Formula & Space group & System & Theory & Remark & Work function φ [eV] \\
\hline
Au3 K1 Sn3 & Pmmn, #59 & (100) surface, 11.6-Å-thick slab & DFT (r2SCAN) & - & 3.87 \\
As2 Ba1 Ca1 & P-6m2, #187 & (11-20) surface, 7.1-Å-thick slab & DFT (r2SCAN) & doubtful & 2.63 \\
Hf8 Sn1 & I4/mmm, #139 & (100) surface, 4.7-Å-thick slab & vdW-DF-C09 & - & 3.08 \\
orthorhombic nickel diselenide & - & (100) surface, 4.8-Å-thick slab & DFT (LDA) & - & 4.92 \\
La1 Pd2 Zr1 & P4/mmm, #123 & (110) surface, 7.1-Å-thick slab & DFT (r2SCAN) & - & 2.98 \\
Fe$_3$Al (triiron aluminide) & - & thin (10-10)-oriented layer, approximately 9 Å in thickness, {10-10}-oriented in the parent hexagonal frame, ruthenium in place of the outermost iron & DFT (PBEsol) & - & 4.68 \\
Hf2Ni2Zn3 & C2/m & (100) surface, 8.2 Å film & DFT (r2SCAN) & - & 3.81 \\
Al2 Rh1 Ru1 & Fm-3m, #225 & (110) surface, 8.4-Å-thick slab & HSEsol & - & 4.79 \\